Simulation summary

r2SCAN meta-GGA predicts that the (101̄4) face of Y₂CSe in R3̄m (top layer Y, then CSe) has an isotropic surface stress f (tensile positive) of 1.8 N/m.
r2SCAN meta-GGA predicts that the (010) face of La₃Ag₄Si₄ in Immm (top layer La₃Ag₄Si₄, then La₃Ag₄Si₄) has an isotropic surface stress f (tensile positive) of 0.9 N/m.
r2SCAN+rVV10 gives the (021) face of Ag₃SbTe₄ in C2/m (top layer Te, then Ag₃SbTe₂) an isotropic surface stress f (tensile positive) of 0.5 N/m.
r2SCAN meta-GGA gives the (110) surface of Ba2NiOsO6 in Fm-3m (ending in 2 O over Ba2NiOsO2) an isotropic surface stress f (tensile positive) of 0.0 N/m.
r2SCAN meta-GGA gives the (0001) face of SrCa₂Ag₂Al₇ in R3̄m (top layer a half-occupied layer of Al, then Ca) an isotropic surface stress f (tensile positive) of 1.5 N/m.
r2SCAN+rVV10 gives the (011) face of Bi₂GeS₄ in Pnma (top layer S, then BiS) an isotropic surface stress f (tensile positive) of 0.2 N/m.
r2SCAN meta-GGA gives the (010) surface of Ba2Pd5Ge4 in Cmce (ending in Pd over Ba) an isotropic surface stress f (tensile positive) of 0.6 N/m.
r2SCAN meta-GGA gives the (301) face of Co₈Ge in I4/mmm (top layer Co₈Ge, then Co₈Ge) an isotropic surface stress f (tensile positive) of 3.4 N/m.
r2SCAN meta-GGA gives the (111) face of DyPd₂Sn in Fm3̄m (top layer a half-occupied layer of Dy, then Pd) an isotropic surface stress f (tensile positive) of 2.7 N/m.
r2SCAN meta-GGA gives the (101) face of PtS (platinum monosulfide) in P4₂/m (top layer Pt, then 2 S) an isotropic surface stress f (tensile positive) of -0.1 N/m.
r2SCAN meta-GGA predicts that the (110) face of Heusler Ni₂TiGa in Fm3̄m (top layer Ni₂TiGa, then Ni₂TiGa) has an isotropic surface stress f (tensile positive) of 3.1 N/m.
r2SCAN meta-GGA predicts that the (101) face of CaNi₄Sn₂ in I4/mcm (top layer Ni, then Sn) has an isotropic surface stress f (tensile positive) of 1.0 N/m.
r2SCAN meta-GGA gives the (10-11) surface of Ba3Mn2IrO9 in R-3m (ending in half a plane of BaO over Ba) an isotropic surface stress f (tensile positive) of 0.7 N/m.
r2SCAN meta-GGA predicts that the (110) face of Sb₃O₇F in Cmmm (top layer a half-occupied layer of F, then O) has an isotropic surface stress f (tensile positive) of 1.1 N/m.
r2SCAN meta-GGA predicts that the (100) face of Sc₃Ni₂Si₃ in Cmcm (top layer Sc₃Ni₂Si₃, then Sc₃Ni₂Si₃) has an isotropic surface stress f (tensile positive) of 1.6 N/m.
r2SCAN+U predicts that the (001) face of Sr₂Cr₃O₈ in P1̄ (top layer Sr, then 4 O) has an isotropic surface stress f (tensile positive) of -0.4 N/m.
r2SCAN meta-GGA gives the (100) face of Y₃Ir₂Ge₃ in Cmcm (top layer Y₃Ir₂Ge₃, then Y₃Ir₂Ge₃) an isotropic surface stress f (tensile positive) of 2.0 N/m.
r2SCAN+rVV10 gives the (001) face of PdGeSeS₂ in C2/m (top layer S, then Ge) an isotropic surface stress f (tensile positive) of 0.1 N/m.
r2SCAN meta-GGA gives the (100) surface of ZrAs in Fm-3m (ending in ZrAs over ZrAs) an isotropic surface stress f (tensile positive) of 2.3 N/m.
r2SCAN meta-GGA predicts that the (110) face of MnCu₃ in Pm3̄m (top layer a half-occupied layer of Cu, then MnCu) has an isotropic surface stress f (tensile positive) of 1.5 N/m.
r2SCAN meta-GGA predicts that the (110) face of half-Heusler MgPtSb (top layer MgPtSb, then MgPtSb) has an isotropic surface stress f (tensile positive) of 0.6 N/m.
r2SCAN+rVV10 predicts that the (101) surface of tetragonal Rb2TeI6 in P4/mnc (ending in I over RbI) has an isotropic surface stress f (tensile positive) of 0.0 N/m.
r2SCAN meta-GGA predicts that the (001) surface of LaMgPtGe2 in I-4m2 (ending in half a plane of La over Ge) has an isotropic surface stress f (tensile positive) of 0.9 N/m.
r2SCAN+rVV10 gives the (011) face of β-germanium diselenide in P2₁/c (top layer 2 Se, then Se, Se, Ge and 2 Ge) an isotropic surface stress f (tensile positive) of 0.0 N/m.
r2SCAN meta-GGA gives the (0001) face of BaSrPd₂P₂ in P3̄m1 (top layer a half-occupied layer of Ba, then PdP) an isotropic surface stress f (tensile positive) of 0.7 N/m.
r2SCAN meta-GGA gives the (010) face of Sc₆Se₂S in P2₁/c (top layer Sc, then Sc and Se) an isotropic surface stress f (tensile positive) of 1.0 N/m.
r2SCAN meta-GGA gives the (100) face of CuAl in C2/m (top layer Cu, then Al) an isotropic surface stress f (tensile positive) of 4.0 N/m.
r2SCAN meta-GGA gives the (101̄0) face of Sc₅Bi₃S in P6₃/mcm (top layer Bi, then Sc) an isotropic surface stress f (tensile positive) of 1.6 N/m.
r2SCAN meta-GGA gives the (001) face of Ba₈IrPtAu₂ in P2/m (top layer a half-occupied layer of Au, then 2 Ba) an isotropic surface stress f (tensile positive) of -0.1 N/m.
r2SCAN meta-GGA gives the (111) face of low-temperature monoclinic barium bismuthate in P2₁/c (top layer 2 O, then 2 O and O) an isotropic surface stress f (tensile positive) of 0.0 N/m.
r2SCAN meta-GGA gives the (101) face of tetragonal tungsten bronze Ba₃Nb₅O₁₅ (top layer O (out of NbO₂), then Nb (out of NbO₂), 2 O (out of NbO₂), BaO₂, NbO (out of NbO₂), BaNbO₃ and NbO₂) an isotropic surface stress f (tensile positive) of 1.0 N/m.
r2SCAN meta-GGA predicts that the (111) face of antiperovskite Y₃SnC (top layer a half-occupied layer of C, then Y₃Sn) has an isotropic surface stress f (tensile positive) of 0.7 N/m.